rev-vdW-DF2 run on SiBrI2* → SiBrI* + I* on the Si-terminated Mo3Si(110) surface (remark: this method missed its lab check) finished: forward activation barrier from the adsorbed reactant = 0.18 eV
RPBE//rev-vdW-DF2 run on reaction Al(CH3CH(CH2)CH3)(EtCp)* → Al(EtCp)* + CH3CH(CH2)CH3* on Al/Ni-terminated NiAl(110) finished: forward activation barrier from the adsorbed reactant = 0.41 eV
rev-vdW-DF2 run on dissociation of adsorbed cyclo[C(CHCH2)CHCHCHCHCH] into cyclo[C(CHCH)CHCHCHCHCH]* and H* on Mo(111) (remark: this method missed its lab check) finished: forward activation barrier from the adsorbed reactant = 0.79 eV, apparent activation energy relative to the gas-phase reactant = -2.37 eV
rev-vdW-DF2 run on reaction Al(acac)(CH3)2* → Al(CH3)2* + acac* on Rh(111), acac: acetylacetonate (remark: this method missed its lab check; a bond is so stretched that an adsorbate may be little more than its pieces) finished: forward activation barrier from the adsorbed reactant = 1.10 eV
optB88-vdW//rev-vdW-DF2 run on the reaction cyclo[C(CH2CH3)CH2CH2CH2CH]* → cyclo[C(CH2CH3)CH2CH2CHCH]* + H* on Ru(0001) (remark: the same calculation in rev-vdW-DF2 missed its lab check) finished: forward activation barrier from the adsorbed reactant = 0.30 eV, apparent activation energy relative to the gas-phase reactant = -1.19 eV
rev-vdW-DF2 run on CH3C(N)NC(CH2)O* → CH3C(N)NC(CH)O* + H* on Cu(111) (remark: this method missed its lab check) finished: forward activation barrier from the adsorbed reactant = 1.34 eV
rev-vdW-DF2 run on Br transfer from adsorbed TiBr4 to the Si/Ti-terminated C54-TiSi2(131) surface (unit cell with a < b < c) to give TiBr3* and Br* (remark: this method missed its lab check; it probably has a faster way to split) finished: forward activation barrier from the adsorbed reactant = 0.26 eV, apparent activation energy relative to the gas-phase reactant = -3.30 eV
RPBE//rev-vdW-DF2 run on reaction Al(CH3CH(CH2)CH3)(iPr-amd)* → Al(iPr-amd)* + CH3CH(CH2)CH3* on Al/Co-terminated CoAl(110), iPr-amd: N,N'-diisopropylacetamidinate (remark: the top lies below the separated reactants or products) finished: forward activation barrier from the adsorbed reactant = -0.12 eV
optB88-vdW//rev-vdW-DF2 run on CH3CH2CH2CH2* → CH3CH2CH2CH* + H* on Ir(111) (remark: the same calculation in rev-vdW-DF2 missed its lab check) finished: forward activation barrier from the adsorbed reactant = 0.46 eV
r2SCAN+rVV10//rev-vdW-DF2 run on reaction Ni(EtCp)* → Ni* + (EtCp)* on Ni/Si-terminated NiSi(111) (remark: the same calculation in rev-vdW-DF2 missed its lab check; the saddle has no imaginary mode on a rigid slab; DFT didn't follow the whole path) finished: forward activation barrier from the adsorbed reactant = 0.96 eV
rev-vdW-DF2 run on the reaction Al(N(CH3)2)2(Cp)* → Al(N(CH3)2)2* + (Cp)* on Al-terminated γ-TiAl(110) (remark: this method missed its lab check) finished: forward activation barrier from the adsorbed reactant = 0.28 eV, apparent activation energy relative to the gas-phase reactant = -2.36 eV
optB88-vdW//rev-vdW-DF2 run on Ta adatom formation via Ta(CH3C(CH2)(CH3)N)* → Ta* + CH3C(CH2)(CH3)N* on the Si-terminated (10-12) face of TaSi2 (remark: the same calculation in rev-vdW-DF2 missed its lab check; the saddle has no imaginary mode on a rigid slab; the surface itself rearranges) finished: forward activation barrier from the adsorbed reactant = 1.49 eV
r2SCAN+rVV10//rev-vdW-DF2 run on elementary step HCN* → CH* + N* on Si-terminated MoSi2(10-11) (hexagonal phase) (remark: the same calculation in rev-vdW-DF2 missed its lab check; a much lower path may exist) finished: forward activation barrier from the adsorbed reactant = 1.91 eV, apparent activation energy relative to the gas-phase reactant = -0.37 eV
rev-vdW-DF2 run on BN(ad) → B(ad) + N(ad) on PtSi(011) (Si termination, b < a < c) (remark: this method missed its lab check; the surface itself rearranges; the barrier may be far too high, as the path may not begin at the reactant's lowest pose) finished: forward activation barrier from the adsorbed reactant = 2.75 eV
rev-vdW-DF2 run on CH3CH2CH2N(CH3)CH3(a) → CH3CHCH2N(CH3)CH3(a) + H(a) on the Al-terminated (001) face of θ-CuAl2 (remark: this method missed its lab check) finished: forward activation barrier from the adsorbed reactant = 1.27 eV, apparent activation energy relative to the gas-phase reactant = 0.22 eV
RPBE//rev-vdW-DF2 run on elementary step MoNBr3* → MoNBr2* + Br* on β-Mo2N(001) (Mo/N termination) (remark: the barrier may be far too high, as the path may not begin at the reactant's lowest pose) finished: forward activation barrier from the adsorbed reactant = 0.28 eV
optB88-vdW//rev-vdW-DF2 run on SiHF3(ads) → SiF3(ads) + H(ads) on Si-terminated IrSi(011) (axes b < a < c) (remark: the same calculation in rev-vdW-DF2 missed its lab check) finished: forward activation barrier from the adsorbed reactant = 0.12 eV, apparent activation energy relative to the gas-phase reactant = -0.19 eV
rev-vdW-DF2 run on loss of one H atom from adsorbed CH3CHO to the Al/Rh-terminated RhAl(110) surface, leaving CH3CO* and H* (remark: this method missed its lab check) finished: forward activation barrier from the adsorbed reactant = 0.41 eV, apparent activation energy relative to the gas-phase reactant = -0.63 eV
rev-vdW-DF2 run on loss of one H atom from adsorbed SiHCH3 to the Co/Si-terminated CoSi(100) surface, leaving SiCH3* and H* (remark: this method missed its lab check; the top lies below the separated reactants or products) finished: forward activation barrier from the adsorbed reactant = 0.19 eV
optB88-vdW//rev-vdW-DF2 run on CH3N(C)CH2* → CH3N(C)CH* + H* on Ni(111) (remark: the same calculation in rev-vdW-DF2 missed its lab check) finished: forward activation barrier from the adsorbed reactant = 0.83 eV
rev-vdW-DF2 run on loss of one F atom from adsorbed Ti(NH)F to the N/Ti-terminated TiN(100) surface, leaving Ti(NH)* and F* (remark: this method missed its lab check) finished: forward activation barrier from the adsorbed reactant = 2.07 eV